{"formula": "Ta5Cr", "sg": "Cmmm", "xc": "r2SCAN meta-GGA", "lattice parameter a [Å]": 4.613, "b-axis lattice constant [Å]": 13.70, "c [Å]": 3.225}
{"formula": "Fe3PtNi3", "sg": "I4mm", "xc": "PET-OMat-S (machine-learned potential)", "remark": "doubtful: it relaxed to a cell whose proportions differ from the given one's by over 8%", "Voigt–Reuss–Hill shear modulus [GPa]": 63.55, "aggregate Young's modulus Y (VRH) [GPa]": 170.4, "elastic constant C11 [GPa]": 309.1, "elastic constant C12 [GPa]": 73.75, "elastic constant C13 [GPa]": 152.7, "elastic constant C33 [GPa]": 229.3}
{"formula": "Ca2Cu3", "case": "(10-10)-oriented slab, with a thickness of about 11 Å", "xc": "DFT (PBEsol)", "lattice parameter a [Å]": 4.092, "b-axis lattice constant [Å]": 7.943, "⟨dNN⟩ [Å]": 2.557, "thickness d from the bottommost to the topmost atom [Å]": 9.236}
{"formula": "NbW3Se5Te3", "sg": "P3m1", "case": "V(Se)× defect (site 1 of 5), supercell size: 36 atoms, reference: pure elements", "xc": "vdW-DF", "remark": "doubtful: it includes the strain energy of another functional's geometry", "defect formation energy [eV]": 2.79}
{"formula": "ordered In0.2Ga0.8P", "sg": "I-4m2", "case": "(100) surface, 3.9 Å thick film", "xc": "DFT (PBEsol)", "VBM depth below vacuum [eV]": 5.36}
{"formula": "CsAuF6", "sg": "R-3", "xc": "HSE06 hybrid DFT", "calculated band gap [eV]": 4.77}
{"formula": "Li2CuAsS4", "sg": "I-42m", "case": "O substituting for S, 1 in 20", "xc": "MACE-MPA-0 (machine-learned potential)", "ΔE_sub [eV]": -1.88}
{"formula": "monoclinic Ga2S3", "case": "Be(Ga) defect (site 2 of 2), substitution level 1/12", "xc": "r2SCAN meta-GGA", "lattice parameter a [Å]": 11.21, "b-axis lattice constant [Å]": 6.386, "c [Å]": 6.954, "average bond length at the dopant site (4 nearest neighbors) [Å]": 2.138, "atomic volume change ΔΩ/Ω0 [%]": -2.374}
{"formula": "Ga2In2P3As", "sg": "Cmm2", "xc": "PET-OMat-S+D3(BJ) (machine-learned potential)", "average volume per atom [A^3/atom]": 23.5}
{"formula": "Si2CGe", "sg": "C2", "case": "(100) surface, 12.0 Å thick film", "xc": "rMS-RPBEl", "remark": "doubtful: it includes the strain energy of another functional's geometry", "E_surf [J/m2]": 1.05}
{"formula": "NiAlS2", "sg": "I-42d", "xc": "PET-OMat-S (machine-learned potential)", "elastic constant C44 [GPa]": 23.85, "Hill-averaged Poisson ratio": 0.400}
{"formula": "GeSi6C", "sg": "Pmm2", "case": "neutral C vacancy, 32-atom cell", "xc": "EV93", "density of electronic states g(E) within roughly 0.4 eV on either side of the Fermi level [states/eV per atom]": 0.161}
{"formula": "KNaZnSe2", "case": "(001) film, about 8 Å thick (on the ordered crystal's own axes)", "xc": "r2SCAN meta-GGA", "VBM depth below vacuum [eV]": 4.82}
{"formula": "beta-W", "xc": "DFT-LDA", "density of electronic states g(E) within roughly 0.4 eV on either side of the Fermi level [states/eV per atom]": 0.422}
{"formula": "ordered Si0.5Ge0.25Sn0.25", "sg": "Fmm2", "case": "(110) surface, 13.0-Å-thick slab passivated with hydrogen", "xc": "DFT (PBEsol)", "electron affinity χ [eV]": 3.99}
{"formula": "stannite Cu2CdSnS4", "case": "Bi(Sn) defect, substitution level 1/4", "measured": "undoped Cu2CdSnS4 (tetragonal, I-42m): band gap 1.4 eV", "xc": "HSE06 hybrid DFT", "calculated largest spacing between adjacent energy levels near the Fermi level [eV]": 0.890, "calculated ε(lowest unoccupied) − ε(highest occupied) [eV]": 0.000}